## C_Si defect near the polar-face SiO₂/4H-SiC interface, in 4H-SiC, 3.2 Å from interface 1 on the Si face (0001) facing SiO₂, bonded to 4 C
TASK results
remark: one site in one model; the same calculation in HSE06 missed its lab check
defect level (0/-1) above E_V of 4H-SiC: 2.87 eV